DFT results

YMoO3 (Pnma) | r2SCAN+U+rVV10 | incompressibility 190 GPa
PrRh3B (Pm-3m) | DFT-r2SCAN | incompressibility 182 GPa
cubic silicon diphosphide | DFT-r2SCAN | incompressibility 120 GPa; vs measured: SiP2 (phase not stated): bulk modulus = 128.4 GPa (298 K)
CsMg4Sb2P (P4/mmm) | r2SCAN+rVV10 | incompressibility 29 GPa